DFT results

At the HSE06 hybrid DFT level, N substituting for O (site 2 of 3) in HfTi3O8 [Cmmm] (12.5% N) shows a theoretical energy separation between the highest filled and lowest empty states of 1.882 eV, a net spin magnetisation per cell of 1 μ_B and a largest local spin magnetic moment μ_spin of 0.548 μ_B.
According to DFT (PBEsol), the yttrium scandium nitride YSc2N3 [Pmmm] has a theoretical energy separation between the highest filled and lowest empty states of 0.000 eV.
According to r²SCAN+D3(BJ), a substitutional Hg impurity at the In site (Hg_In) in zinc-blende InSb (with 25% mercury) has a theoretical energy separation between the highest filled and lowest empty states of 0.000 eV.
At the DFT (PBEsol) level, neutral interstitial N (N_i) in Ge5SiN8 [I-4] (supercell size: 28 atoms) shows a theoretical energy separation between the highest filled and lowest empty states of 0.122 eV.
According to RPBE+D3, neutral interstitial S (S_i) in SnGeSSe3 [P3m1] (supercell size: 24 atoms) has a theoretical energy separation between the highest filled and lowest empty states of 0.000 eV.
At the r2SCAN meta-GGA level, a neutral missing Se atom (v_Se) (site 1 of 2) in PtPdSe2S2 [P21] (supercell size: 24 atoms) shows a theoretical energy separation between the highest filled and lowest empty states of 0.134 eV.
According to rVV10, TlGaSSe [P-6m2] has a theoretical energy separation between the highest filled and lowest empty states of 0.000 eV.
According to optB88-vdW, a substitutional Bi impurity at the W site (Bi_W) (next to 3 S and 3 Te) in WMoS3Te [P3m1] (1 out of 6) has a theoretical energy separation between the highest filled and lowest empty states of 0.000 eV.
According to DFT-LDA, the manganese zinc selenide MnZn4Se5 [Cm] has a theoretical energy separation between the highest filled and lowest empty states of 0.079 eV.
According to GFN1-xTB (tight binding), a neutral missing Si atom (v_Si) (site 4 of 8) in GeSi4 [Cm] (supercell size: 30 atoms) has a theoretical energy separation between the highest filled and lowest empty states of 0.000 eV.
According to DFT-LDA, a substitutional Sn impurity at the Al site (Sn_Al) in indium gallium aluminum arsenide InGaAlAs3 [Pmm2] (1 out of 4) has a theoretical energy separation between the highest filled and lowest empty states of 0.000 eV.
At the GFN1-xTB (tight binding) level, a neutral W-on-Se antisite (W_Se) (next to 3 Mo) in tungsten molybdenum selenide WMoSe4 [P-6m2] (supercell size: 24 atoms) (remark: doubtful: it relaxed to a cell whose proportions differ from the given one's by over 8%) shows a theoretical energy separation between the highest filled and lowest empty states of 0.000 eV.